Calculated properties

F/a-Al₂O₃ at 7.2 F atoms nm⁻², surface Al atom (bonded to 4 O and F, and to O of the adsorbate; 1.9 Å below the adsorbate-free surface's top heavy atom) beside intact adsorbed N2O, coverage 0.90 per nm² by r2SCAN ΔSCF on r2SCAN+rVV10 geometries (remark: its lab check passed, but had no case like this; one small patch, and a learned potential made the glass; the surface is metastable, as it has a lower form) → core-level Al 2p3/2 binding-energy shift (relative to the substrate's own line) 0.89 eV, initial-state part of the Al 2p3/2 shift (relative to the substrate's own line) 0.73 eV, final-state (screening) part of the Al 2p3/2 shift (relative to the substrate's own line) 0.16 eV
bare NiAl(110), surface Al atom (bonded to 6 Ni and 4 Al; level with the surface's top heavy atom; one of 8 alike) by RPBE ΔSCF on r2SCAN+rVV10 geometries (remark: its lab check passed, but had no case like this) → core-level Al 2p3/2 binding-energy shift (relative to the substrate's own line) -0.15 eV
clean RuAl(110), surface Al atom (bonded to 6 Ru and 3 Al, and to N and C of the adsorbate; 0.3 Å below the adsorbate-free surface's top heavy atom) beside intact adsorbed pyridine, coverage 1.00 per nm² by RPBE ΔSCF on r2SCAN+rVV10 geometries (remark: its lab check passed, but had no case like this) → core-level Al 2p3/2 binding-energy shift (relative to the substrate's own line) 0.51 eV
clean AlN(10-10), surface Al atom (bonded to 3 N, and to O of the adsorbate; 0.1 Å below the adsorbate-free surface's top heavy atom) beside intact adsorbed EtOH, coverage 1.08 per nm² by PBEsol ΔSCF on r2SCAN+rVV10 geometries (remark: its lab check passed, but had no case like this; at best metastable, as a reacted form is lower) → core-level Al 2p3/2 binding-energy shift (relative to the substrate's own line) 0.60 eV